First-principles data

Crystal; Space group; Functional; Result
TiZnF6; R-3, #148; r2SCAN+D3(BJ); mean atomic volume 12 Å3/atom
NiRh3Ca2; R-3m, #166; r2SCAN+rVV10; density of states N(E) averaged over approximately E_F ± 0.2 eV 0.809 states/eV per atom
NOClF4; I4cm, #108; rVV10; minimum optical phonon frequency ω_min at the Γ point (imaginary modes negative) 57.19 cm^-1
GaNb; Cmmm, #65; DFT (r2SCAN); bulk resistivity at room temperature 16 uOhm cm